Calculated properties

MgAl4S7 in Pmn21 was studied in r2SCAN meta-GGA, where its bandgap (r2SCAN, SOC not included) equals 3.58 eV.
Within r2SCAN meta-GGA, C₁₀H₁₉N₂O₅P in P1̄, #2 is found to have a bandgap (r2SCAN, SOC not included) of 5.72 eV.
Within r2SCAN meta-GGA, C₁₀H₁₈F₆N₄Si in P2₁/c, #14 is found to have a bandgap (r2SCAN, SOC not included) of 4.89 eV.
Within r2SCAN meta-GGA, BiTe₂ in C2/m, #12 is found to have a bandgap (r2SCAN, SOC not included) of 0.51 eV.